| formula | symmetry | system | theory | result |
|---|---|---|---|---|
| PbCdTe2 | R-3m | +0.75% biaxial strain in the (0001) plane | LDA | strain energy 0.656 meV/atom; mean in-plane stress σ_∥ (positive = tensile) 0.530 GPa |
| Zn5S4Se | I-4m2 | +1.2% biaxial strain in the (001) plane | r2SCAN | directionally averaged hole effective mass (harmonic mean) 0.386 m0; strain energy 1.571 meV/atom; mean in-plane stress σ_∥ (positive = tensile) 1.085 GPa |